We ran HSE06 on V_O close to the interface in SiO$_2$/Si(001) model 2 (1.4 Å into the Si from interface 1, total charge +1, reaction: Si-H-Si → Si-Si + H on a nearby anion) (remark: one path at one site in one model; not checked against measurements) and found that its forward activation energy is 1.67 eV, its reverse energy barrier is 1.16 eV and its energy of the final state relative to the initial state is 0.51 eV.